- (110) full-Heusler Pd2MnGe surface, Pd2MnGe-terminated, with Pd2MnGe beneath: DFT-r2SCAN surface energy 1.07 J/m2